Computed values

Si2H2S3 [P-42_1c] was studied in r²SCAN+rVV10, where its principal EFG component Vzz at the Si site equals -4.64 ×10²¹ V/m², its Si quadrupolar asymmetry parameter ηQ equals 0.02, its principal EFG component Vzz at the H site equals 1.38 ×10²¹ V/m², its H quadrupolar asymmetry parameter ηQ equals 0.01, its magnitude of the H quadrupole coupling constant equals 0.095 MHz and its highest ν_NQR(H) equals 0.072 MHz.
Within r²SCAN, Y3Mg3Pd2Ag [P-62m] is found to have a principal EFG component Vzz at the Y site of 3.30 ×10²¹ V/m², an Y quadrupolar asymmetry parameter ηQ of 0.48, a principal EFG component Vzz at the Mg site of 0.15 ×10²¹ V/m², a Mg quadrupolar asymmetry parameter ηQ of 0.92, a magnitude of the Mg quadrupole coupling constant of 0.711 MHz and a highest ν_NQR(Mg) of 0.190 MHz.